We ran optPBE-vdW on U4Te3O4 [I4/mmm, No. 139] (+1.5% uniaxial strain parallel to [001]) and found that its net magnetic moment μ is 0.91 Bohr magnetons per atom.